DFT results

1. an O vacancy near the interface of HfO2/SiO2 on Si(001) (model 2), 0.8 Å into the amorphous SiO2 from interface 1, the upper (001) face of Si against SiO2: HISS (remark: one site in one model; shallow levels aren't counted) stable charge across the gap of Si 0.00 e
2. an O vacancy with added 2 H near the interface of SiO2 on Si(001) (model 2), 5.2 Å into the amorphous SiO2 from interface 1: HSE06 hybrid DFT (remark: one site in one model; shallow levels aren't counted) stable charge across the gap of Si 0.00 e